Task: estimate the transition-state theory on optB88-vdW//r2SCAN+rVV10 result for GeH4 adsorbed on a-HfO2 (6.7 OH/nm²) (supercell area of 1.19 nm²) (remark: not checked against measurements; one patch of a glass that a learned potential made).
Answer: Arrhenius desorption activation energy of the intact molecule at 250 °C 0.33 eV, log10 of the molecular desorption rate constant in s⁻¹ at 150 °C 10.0, log10 of the molecular desorption rate constant in s⁻¹ at 250 °C 10.8, log10 of the molecular desorption rate constant in s⁻¹ at 350 °C 11.3 and log10 of the molecular desorption rate constant in s⁻¹ at 450 °C 11.6

Task: estimate the ωB97M-V//ωB97X-D3(BJ) result for the F⁻ + ReOF3 dissociation channel of isolated ReOF4⁻ (remark: not checked against measurements).
Answer: dissociation energy (T = 0 K) 4.24 eV

Task: estimate the optB88-vdW//rev-vdW-DF2 result for Al(CH3CH(CH2)CH3)F* and F* formation from Al(CH3CH(CH2)CH3)F2* on the IrAl(110) surface terminated by aluminum and iridium (remark: the same calculation in rev-vdW-DF2 missed its lab check).
Answer: barrier height from the adsorbed reactant to the transition state 0.77 eV and energy of the activated complex relative to the reactant in the gas phase -1.59 eV

Q: What does LAK ΔSCF on r2SCAN geometries give for a Ga atom (with a share of the trapped electrons; neighbours O at 1.89, 1.91 and 1.91 Å; nearest metal Zn at 2.71 Å; 1.69 Å from the defect) at an O vacancy (charge 0; the missing O was bonded to 1 In, 1 Ga and 2 Zn; nearest metals Ga at 1.7 Å, Zn at 1.9 Å, Zn at 2.0 Å, In at 2.9 Å and Ga at 3.2 Å) in amorphous InGaZnO_x (In/Ga/Zn molar ratio 4/2/3) (remark: not checked against measurements; a learned potential made the glass)?
A: The ΔEB(Ga 2p) with respect to the pristine-film Ga average is -0.13 eV.

Q: What does DFT-HSE06 give for N on O's site in amorphous InGaZnO4 (cooled at 3 K/ps) (at an O site originally bonded to Ga at 1.84 Å, In at 2.06 Å, In at 2.12 Å) (remark: a learned potential made the glass; not checked against measurements, and a related check on crystals missed; one site in one model)?
A: The energy of reaction of ½N2 with the oxygen vacancy of charge 0 to give a filled site of charge -1 (Fermi level at the bottom of the conduction band, negative if energetically favourable) is 0.07 eV and the energy of reaction of ½N2 with the oxygen vacancy of charge +2 to give a filled site of charge -1 (Fermi level at the bottom of the conduction band, negative if energetically favourable) is -0.06 eV.

Task: estimate the r2SCAN+rVV10//rev-vdW-DF2 result for the surface reaction PFO_ads → PO_ads + F_ads on single-crystal Ru(0001) (remark: not checked against measurements).
Answer: reaction energy relative to isolated adsorbed species, without coadsorbate interactions 0.17 eV

Q: What does DFT-HSE06 give for interstitial H in amorphous Ga-Zn oxide (Ga:Zn = 1:2) (156-atom sample no. 4, Fermi level at the conduction band minimum, against ½H2) (remark: a learned potential made the glass; the activation energy is too high, to judge by measurements)?
A: The combined formation (lowest) and long-range migration energy, E_f + Eb, in the +1 charge state is 0.70 eV.

Q: What does DFT-r2SCAN give for Tc on Si's site in zinc-blende SiGe (space group F-43m) (an ordered alloy, net spin 2 μB at charge +1 and 1 μB at charge 0) (remark: one charge would lose its carrier to a band; such barriers missed their lab check, and real ones can be far lower)?
A: The classical thermal barrier for electron capture from the 1D configuration-coordinate model, starting charge state +1 is 2.05 eV, the ΔEb for hole capture, q = 0 (classical, from potential energy curves along the configuration coordinate) is 0.10 eV and the Marcus hole-capture barrier, q = 0 is 0.10 eV.

Q: What does HISS give for a doubly H-occupied O vacancy in amorphous indium gallium zinc oxide (In:Ga:Zn = 2:1:3) (EF at the CBM, chemical potentials referenced to ½O2 and ½H2) (remark: a learned potential made the glass; not checked against measurements)?
A: The σ of the defect formation energy E^f over all sampled sites for q = +2 is 0.59 eV and the σ of the defect formation energy E^f over all sampled sites for q = 0 is 0.52 eV.

Task: estimate the PBE0-D3(BJ)//ωB97X-D3(BJ) result for the gas-phase DEA reaction V(O)H + e⁻ → VO + H⁻ (remark: not checked against measurements).
Answer: 0 K thermochemical threshold energy 1.72 eV

Task: estimate the PBEsol ΔSCF on HSE06 geometries result for an O atom (bonded to 4 In at 2.15 to 2.22 Å; 4.2 Å from the defect's centre; 2.7 Å into the bixbyite In2O3 from the interface) at an O vacancy with added 2 F (charge 0; 0.8 Å into the amorphous Al2O3 from the interface) in a stack of a-Al2O3 on bixbyite-type In2O3(001) (remark: atoms' shifts narrowly missed their lab check; one small model of the interface; includes a wider rearrangement of the stack).
Answer: ΔEB(O 1s) relative to the same atom in the defect-free system 0.39 eV, initial-state part of the defect-induced O 1s BE shift (same atom, with vs. without the defect) 0.39 eV and final-state contribution to the O 1s core-level shift relative to the same atom without the defect 0.00 eV

Q: What does scalar-relativistic ωB97M-V give for an isolated pair of neutral N and Sc atoms (lowest electronic state found, relative to the separate atoms) (remark: not checked against measurements)?
A: The pair interaction energy at an interatomic distance of 0.35 Å is 943.5 eV, the pair interaction energy at an interatomic distance of 0.4 Å is 684.5 eV, the pair interaction energy at an interatomic distance of 0.45 Å is 512.0 eV, the pair interaction energy at an interatomic distance of 0.6 Å is 216.3 eV, the pair interaction energy at an interatomic distance of 0.7 Å is 119.2 eV and the pair interaction energy at an interatomic distance of 0.8 Å is 65.06 eV.